At the DFT (r2SCAN) level, a dangling bond of Ge3≡Ge• type near the Ge(110)/GeO2 interface (0.7 Å from interface 2 into Ge, Fermi energy at the Ge VBM, chemical potential from H2 molecules) (remark: one site in one model; not checked against measurements) shows a defect formation energy at charge +1, measured from the H-passivated configuration of the site of 1.10 eV, a defect formation energy at charge 0, measured from the H-passivated configuration of the site of 0.71 eV and a defect formation energy at charge -1, measured from the H-passivated configuration of the site of 0.67 eV.